Simulation summary

r²SCAN gives CaMgCu2Sb2 (P-3m1, #164) a density of 5.706 g/cm³, a mean distance to the nearest neighbour of 2.748 Å, a lattice constant a of 4.392 Å, a lattice constant c of 7.577 Å and a mean distance from the Sb site to its 3 nearest neighbours of 2.626 Å. HSE predicts that Pb2Ca2SbBiSe (I4mm, #107) has a density of 6.290 g/cm³, a mean distance to the nearest neighbour of 2.937 Å, a lattice constant a of 4.964 Å, a lattice constant c of 19.38 Å and a mean distance from the Pb site to its first shell of neighbours of 3.508 Å. r²SCAN gives Hf4ZrNi5 (P4/mmm) a density of 11.54 g/cm³, a mean distance to the nearest neighbour of 2.707 Å, a lattice constant a of 3.143 Å, a lattice constant c of 16.00 Å and a mean distance from the Ni site to its first shell of neighbours of 2.845 Å. r²SCAN predicts that Mg5CoS6 (C2/m) has a density of 3.026 g/cm³, a mean distance to the nearest neighbour of 2.541 Å, a lattice constant a of 6.305 Å, a lattice constant b of 10.92 Å, a lattice constant c of 6.302 Å and a β of the conventional cell of 109.5 °.